Compound, Symmetry, Theory, Remark, Result
Ga2AlAs3, Cm, HSE06@PBE, -, computed minimum direct band gap 1.150 eV
InCo2Sb, P-6m2, SevenNet-0 (machine-learned potential), doubtful: it relaxed to a cell whose proportions differ from the given one's by over 8%, lowest optical-branch frequency at the BZ center (negative for an imaginary mode) 110.5 cm^-1